LiV2Mn6Ru16Al6Si (Fm-3m) by r2SCAN -> modulus of rigidity 142 GPa, elastic modulus (E) 353 GPa
tetragonal Co-Rh-Pt compound Co6RhPt (No. 123) by r2SCAN -> modulus of rigidity 106 GPa, elastic modulus (E) 271 GPa
orthorhombic manganese molybdenum nitride (Mn3MoN4) (No. 31) by r2SCAN -> modulus of rigidity 44 GPa, elastic modulus (E) 118 GPa
Mg5Ni2O8 (Immm) by r2SCAN+U -> modulus of rigidity 113 GPa, elastic modulus (E) 275 GPa
Y2ZrNi3Si3 (P-6m2) by r2SCAN -> modulus of rigidity 67 GPa, elastic modulus (E) 170 GPa
monoclinic Cs2TeI4Cl2 (No. 12) by r2SCAN -> modulus of rigidity 4.8 GPa, elastic modulus (E) 12.2 GPa
trigonal Y2Sb6Si2B9N9Te6 (No. 143) by r2SCAN+D4 -> modulus of rigidity 26 GPa, elastic modulus (E) 65 GPa
cubic Th2SbTe (No. 225) by r2SCAN+rVV10 -> modulus of rigidity 54 GPa, elastic modulus (E) 134 GPa
orthorhombic Cr-Rh compound Cr3Rh5 (No. 38) by r2SCAN -> modulus of rigidity 111 GPa, elastic modulus (E) 282 GPa
Zn2Fe3In6VO18 (P-62m) by r2SCAN+U -> modulus of rigidity 71 GPa, elastic modulus (E) 188 GPa
tetragonal Pd-Pt-Zn compound PdPtZn2 (No. 139) by r2SCAN -> modulus of rigidity 66 GPa, elastic modulus (E) 177 GPa
orthorhombic palladium germanide (Pd3Ge2) (No. 63) by r2SCAN -> modulus of rigidity 48 GPa, elastic modulus (E) 129 GPa